DFT results

Formula; Symmetry; System; Theory; Remark; Surface formation energy [J/m^2]
GaZnAg(11-20); #156; 5.8-Å-thick slab; PBEsol; -; 0.89
PtSbSe; P3m1; (11-20) surface, 3.9 Å film; PET-OMat-S (machine-learned potential); -; 0.41
Ga2CuSc2(010); #12; 8.2-Å-thick slab; AM05; doubtful: it includes the strain energy of another functional's geometry; 1.76
ZnLaAsN(11-20); #160; 5.9-Å-thick slab; AM05; doubtful: it includes the strain energy of another functional's geometry; 0.86
SrCa2In2Ge; Cmcm; (010) surface, 11.7 Å film; PET-MAD-S 1.6 (machine-learned potential); -; 0.46
NiSrSi3(100); #107; 10.4-Å-thick slab; LDA; doubtful: it includes the strain energy of another functional's geometry; 1.16
RuPt8; I4/mmm; (110) surface, 17.6 Å film; r²SCAN; -; 1.94
Bi2MnMgS4Cl2(010); #12; 3.8-Å-thick slab; HSE06; not the ground state; 0.23
YCaSeS(11-20); #160; 7.9-Å-thick slab; TM; doubtful: it includes the strain energy of another functional's geometry; 1.13
SrAu4CuGa2; R-3m; (10-10) surface, 6.3 Å film; PBEsol; -; 1.02
ZnHf3O(110); #63; 6.4-Å-thick slab; HSE06; doubtful: it includes the strain energy of another functional's geometry; 2.05
Ru2ScP2(100); #139; 7.9-Å-thick slab; r²SCAN; -; 2.05
Zr6ZnSb2; P-62m; (10-10) surface, 19.8 Å film; MACE-MPA-0 (machine-learned potential); -; 1.30
Cu6TaTi2(10-10); #191; 12.6-Å-thick slab; SG4; doubtful: it includes the strain energy of another functional's geometry; 2.45
Fe2MoV(110); #123; 5.8-Å-thick slab; PBEsol; doubtful; 3.11
MnMoSc2(110); #99; 6.4-Å-thick slab; PET-OMat-S (machine-learned potential); -; 1.36
AlNi2P(010); #14; 10.9-Å-thick slab; HSE06; doubtful: it includes the strain energy of another functional's geometry; 1.60
Mo4V3(100); #139; 6.1-Å-thick slab; BEEF-vdW; doubtful: it includes the strain energy of another functional's geometry; 3.25
ZrTi2CrN4(11-20); #160; 6.1-Å-thick slab; PBEsol; -; 2.74
AlCuNiTi(110); #216; 4.2-Å-thick slab; LDA; doubtful: it includes the strain energy of another functional's geometry; 2.13
CuNiHfMg(110); #216; 4.4-Å-thick slab; PBEsol; -; 1.57
FeYF6(001); #225; 12.3-Å-thick slab; PBEsol+SOC; doubtful: it includes the strain energy of another functional's geometry; 0.57
Cd6S5Te(100); #5; 6.3-Å-thick slab; Stillinger-Weber (force field); -; 0.87
NbCuTe2; P21/m; (001) surface, 20.6 Å film; MS-B86bl; doubtful: it includes the strain energy of another functional's geometry; 0.44
Ba2AuO2Br; R-3m; (11-20) surface, 8.6 Å film; r²SCAN; -; 0.51
Rh4Mo(110); #87; 4.3-Å-thick slab; r²SCAN; -; 2.83
ordered Mg0.5Cd0.25Zn0.25O(100); #121; 7.1-Å-thick slab; MACE-MPA-0 (machine-learned potential); -; 2.07
Pt4BaSi4(001); #87; 6.9-Å-thick slab; HSE06; doubtful: it includes the strain energy of another functional's geometry; 1.19
ordered W0.5Mo0.5(100); #129; 11.1-Å-thick slab; EAM (force field); -; 2.37
Fe4DySi2(100); #136; 3.5-Å-thick slab; SevenNet-0 (machine-learned potential); -; 2.22
BiSn6Ni(110); #12; 3.4-Å-thick slab; PBEsol; -; 0.63
InSc4GeC2(11-20); #187; 6.6-Å-thick slab; LDA; doubtful: it includes the strain energy of another functional's geometry; 1.51